Q: What does r2SCAN+rVV10 with PBEsol's Born charges and ε∞ give for rutile-type TiO2 ((100) film strained 25% of the way to the lattice of SnO2, space group Pnn2, the ideal rutile cell's axes, single domain at 0 K and fixed strain) (remark: this method missed its lab check; functionals disagree on how polar it is; the cell is polar, so this may be a frozen ferroelectric's response; undoped rutile TiO2 comes out much too soft)?
A: The effective dielectric constant perpendicular to the film plane over a ±1 MV/cm field range is 287, the field-induced polarization perpendicular to the film at 1 MV/cm is 25.29 μC cm⁻² and the ESD (1 MV/cm, field normal to film) is 11.45 J/cm³.

Task: estimate the PBE0-D3(BJ) result for the gas-phase reaction NbI4 → NbI3 + I (remark: not checked against measurements).
Answer: ΔH_rxn at 298 K 273.1 kJ mol⁻¹ and reaction entropy ΔS at T = 298 K and p = 1 bar 149 J/(mol K)

Task: estimate the HSE06 result for Ni2ScAl (Fm-3m) (remark: not checked against measurements; this method has a lower state, which isn't used).
Answer: Sharvin conductance per unit area through the (001) plane 0.732 ×10¹⁵ S/m², Sharvin conductance per unit area through the (110) plane 0.859 ×10¹⁵ S/m², Sharvin conductance per unit area through the (111) plane 0.942 ×10¹⁵ S/m² and mean ballistic G/A, averaged over all planes 0.854 ×10¹⁵ S/m²

Q: What does scalar-relativistic LDA give for the isolated neutral V–W diatomic system (lowest-energy state found, zero impact parameter, as a function of c.m. collision energy) (remark: not checked against measurements; lacks spin-orbit coupling, which matters here)?
A: The closest-approach distance at 1 eV is 1.474 Å, the closest-approach distance at 3 eV is 1.440 Å, the closest-approach distance at 10 eV is 1.355 Å, the closest-approach distance at 30 eV is 1.224 Å and the closest-approach distance at 100 eV is 1.028 Å.

Task: estimate the r2SCAN-D4//ωB97X-D3(BJ) result for the gas-phase ligand exchange RhH(CO)4 + SiH2Cl2 → RhCl(CO)4 + SiH3Cl (remark: not checked against measurements).
Answer: heat of reaction ΔH at 298 K 95.9 kJ mol⁻¹

Q: What does rev-vdW-DF2 give for the reaction acac* → CH3CCHC(CH3)O* + O* on Si-terminated CoSi2(111) (acac: acetylacetonate)?
A: The C-O bond length in the transition state (breaking bond) is 1.98 Å, the abs(ν_imag) at the TS, rigid slab is 241 cm^-1, the q_ads(TS), net Bader charge is -2.17 e and the E_ZPE(TS) − E_ZPE(IS) is -0.03 eV.

Q: What does r2SCAN+rVV10 give for the reaction Al* + F* + Hhfac(g) → Al(hfac)* + HF(g) at a top Al atom (originally bonded to 4 F and 2 O) on a-AlOF (restructured surface, 1.39 nm² supercell) (remark: not checked against measurements; a state may be metastable; one site of one small amorphous model)?
A: The reaction energy of the ligand uptake step is -0.35 eV.

Task: estimate the r2SCAN result for an O atom (bonded to 1 In and 2 Ga; 3.31 Å from the defect) at interstitial H (charge -1; as a hydroxyl; nearest metals Ga at 2.4 Å, Ga at 2.5 Å, Ga at 2.9 Å, In at 3.1 Å and Ga at 3.3 Å) in amorphous InGaZnO_x (In/Ga/Zn molar ratio 1/4/1) (remark: such values missed their lab check; a learned potential made the glass; metals trap two of the electrons, and in HSE06 such forms are almost never as stable as charge +1).
Answer: ¹⁷O NMR quadrupolar coupling parameter C_Q 5.83 MHz and quadrupole asymmetry parameter η 0.04